First-principles data

* CGe8N32Si7Zn16 (P1, No. 1): r2SCANh formation energy -0.6 eV atom⁻¹
* Al2Cu4Y (I4/mmm, No. 139): r2SCAN volume 15 Å³ per atom
* NaCu3Sb2 (P-3m1), (0001) surface: r2SCAN surface energy 0.4 J/m^2
* SrRhBi2 (Immm): r2SCAN+rVV10 formation energy E_f of the most favorable swap defect between two different elements 1.84 eV
* Ge3Ni5 (C2/c, No. 15): r2SCAN calculated E_gap 0.0 eV
* GaPb2Sb (I-42d): PBEsol formation energy 0.2 eV atom⁻¹
* GeMn2Ru (F-43m, No. 216): r2SCAN calculated density 8.71 g/cm3, energy above the lowest-energy combination of other phases 35 meV atom⁻¹, cohesive energy E_c 4.38 eV atom⁻¹, Fermi-level density of states 0.64 per eV per atom
* B2InO6Y (R-3, No. 148): HSE06 HSE06 Fermi surface complexity factor for electrons 1, m_e* (HSE06, lightest direction) 0.54 m_e, m_e* (HSE06, heaviest direction) 0.78 m_e, HSE06 minimum direct CB1–CB2 splitting near the CBM 2.14 eV, assured Fermi surface complexity factor for electrons from HSE06 1, assured m*_DOS,e (HSE06) 0.60 m_e
* N4Sc3Zr (Cmmm, No. 65), (010) surface: r2SCAN surface energy 1.5 J/m^2
* BaCa11F12O12 (P1, No. 1): HSE06 calculated E_gap 5.7 eV
* Al2CeCu3 (Cmmm, No. 65): r2SCAN, from the Fermi surface ⟨ħω_p⟩ 3.69 eV
* Ni9O10Zn (P-1, No. 2): HSE06 largest site-resolved magnetic moment 1.69 μB, volume magnetization μ_0M 0.13 T, energy of the lowest non-ferromagnetic order relative to the ferromagnetic state -94 meV per magnetic atom
* Mg6O8Ti (Fm-3m, No. 225): G0W0 with the Bethe-Salpeter equation (from r2SCAN) calculated optical gap E_opt from G_0W_0 plus the Bethe-Salpeter equation 4.74 eV, lowest zero-momentum exciton energy E_X (G0W0/BSE) 4.77 eV, calculated E_b of the optical-gap exciton 1.96 eV
* As2Bi4Se3 (P-3m1, No. 164), S_i: r2SCAN+rVV10, against HSE06's band edges donor transition level below the conduction band minimum 0.35 eV, trap depth of the deepest defect level, relative to the nearest band edge 0.26 eV
* As2TeY3 (I4/mmm, No. 139): r2SCAN total magnetic moment per atom 0.0 Bohr magnetons per atom
* apatite-type Ba5FO12V3: r2SCAN+rVV10 formation energy -3.3 eV atom⁻¹
* RhPd3Si8 (Pm-3m): r2SCAN calculated density 5.75 g/cm3, energy above the lowest-energy combination of other phases 153 meV atom⁻¹, cohesive energy E_c 4.84 eV atom⁻¹, Fermi-level density of states 0.21 per eV per atom
* Ag2BeGeSe4 (I-42m, No. 121): r2SCAN+rVV10 total magnetic moment per atom 0.0 Bohr magnetons per atom
* CdSnSbP (Cc): r2SCAN+rVV10 flatness of the Wulff construction 1.126
* ilmenite-type O3SnZn (R-3, No. 148), face: (1 1 0): a search for surface states (r2SCAN) calculated portion of the bandgap spanned by surface states 0.71 eV, calculated in-gap extent of occupied surface states above the bulk VBM 0.71 eV, calculated extent of unoccupied surface states into the band gap 0.00 eV
* AgAu3I8Rb2 (C2/c, No. 15), Va_I^{×}: r2SCAN+rVV10 M_tot(with vacancy) − M_tot(pristine) 1 μB
* InPd2 (Pnma, No. 62), (001) surface: r2SCAN surface energy 1.3 J/m^2
* stannite Cu2HgSiTe4: PBEsol volume 27 Å³ per atom
* Cu3Te2 (P4mm): r2SCAN formation energy 0.0 eV atom⁻¹